DFT results

According to ωB97X-D3(BJ), the gas-phase protolysis TaCp(CO)4 + HBr → TaBr(CO)4 + CpH has a length of the first reactant's tantalum–carbon bond undergoing reaction of 2.39 Å, a Ta-C Mayer BO (reacting bond, reactant 1) of 1.89, a Hirshfeld charge of Ta in the first reactant of 0.17 e, a length of the reacting H–Br bond in the second reactant of 1.42 Å and a Mayer bond order of the second reactant's reacting hydrogen–bromine bond of 0.99.

According to ωB97X-D3(BJ), the transition state of the gas-phase protolysis TaH3Cp2 + HCl → TaH3CpCl + CpH (singlet-state reaction) has a r(Ta–C) for the bond being broken of 2.42 Å, a Mayer bond order for the Ta-C bond being cleaved of 1.39, a r(H–Cl) for the bond being broken of 2.19 Å, a Mayer bond order for the H-Cl bond being cleaved of 0.10, an incipient Ta–Cl bond distance of 3.38 Å and a Mayer bond order between the bond-forming Ta and Cl atoms of 0.28.

According to ωB97X-D3(BJ), the gas-phase ligand exchange Ta(CH3O)5 + Zn(C2H5)2 → Ta(C2H5)(CH3O)4 + Zn(C2H5)(CH3O) has a Ta-C bond length in the first product (bond formed by the reaction) of 2.15 Å, a Ta–C Mayer bond order in the first product (new bond) of 1.04, a q_Ta (Hirshfeld, product 1) of 0.82 e, a newly formed Zn–O bond distance in product 2 of 1.78 Å, a Mayer bond order between the newly bonded Zn and O atoms in the second product of 0.90 and a q_Hirshfeld(Zn) in product 2 of 0.55 e.

At the ωB97X-D3(BJ) level, the reactant complex of the gas-phase ligand exchange Ta(CH3)3Cl2 + GeH4 → TaH(CH3)2Cl2 + GeH3CH3 (singlet) shows a r(Ta–C) of the scissile bond of 2.14 Å, a Ta-C Mayer bond order (bond broken by the reaction) of 1.11, a r(Ge–H) of the scissile bond of 1.54 Å, a Ge-H Mayer bond order (bond broken by the reaction) of 0.93, a Ta-H internuclear distance for the bond formed in going from reactants to products of 3.26 Å and a Mayer bond order of the new Ta–H bond made by the reaction of 0.04.